{"formula": "Si interstitial near the SiO2/Si3N4 interface", "case": "in a-Si3N4, 2.3 Å from interface 1, nearest neighbours 2 N (q = +2) and 1 N + 3 Si (q = -2)", "xc": "hybrid DFT (HSE06)", "remark": "one site in one model; includes a wider rearrangement of the stack; this method missed its lab check", "0/-1 trap level above the valence band edge of amorphous Si3N4 [eV]": 3.03, "(0/-1) charge transition level below the CBM of amorphous Si3N4 [eV]": 1.41, "0/-1 trap level above the valence band edge of amorphous SiO2 [eV]": 5.45, "(0/-1) charge transition level below the CBM of amorphous SiO2 [eV]": 2.02}